crystal; symmetry; system; functional; remark; defect formation energy [eV]
Cs₂PdTeO₆; P3̄m1; V_Cs⁰, 30-atom cell, from the pure elements; PET-OMat-S (machine-learned potential); -; 4.20
WRh₅; P6̄2m; V_W⁰, 36-atom cell, W-rich; r²SCAN; -; 3.38
Cr₄ZnGaS₈; I4̄m2; V_Cr⁰, 28-atom cell, from the pure elements; PBEsol; -; 1.97
SrTi₂O₅; C2; V_O⁰ (site 5 of 8), 48-atom cell, from the pure elements; PBEsol; doubtful: the cell isn't fully relaxed; 5.57
Cd₂HgZnS₄; P1; V_S⁰ (next to 3 Cd and 1 Zn), 32-atom cell, from the pure elements; SevenNet-l3i5 (machine-learned potential); -; 2.39
Zr₂NbPd; P4/mmm; Nb_Pd⁰, 32-atom cell, from the pure elements; SOGGA; doubtful: it includes the strain energy of another functional's geometry; 1.80
Sn₂Ge₃Se₂Te₃; R3m; Se_Te⁰ (next to 3 Ge), 40-atom cell, from the pure elements; SevenNet-l3i5 (machine-learned potential); -; -0.24
wurtzite cadmium telluride; -; Cd_Te⁰, 36-atom cell, Te-rich; r²SCAN; doubtful; 4.60
MgFeIr₂; P4/mmm; V_Ir⁰, 32-atom cell, from the pure elements; PBEsol; -; 2.02
La₄RhGa₃; Pmm2; V_Rh⁰, 32-atom cell, from the pure elements; r2SCAN+SOC; doubtful: it includes the strain energy of another functional's geometry; 1.93
CdZn₇S₇Se; Pm; Cdᵢ⁰, 32-atom cell, from the pure elements; HSE06; doubtful: it includes the strain energy of another functional's geometry; 3.93
Fe₃Ge; Pm3̄n; V_Fe⁰, 32-atom cell, Ge-rich; r²SCAN; -; 1.42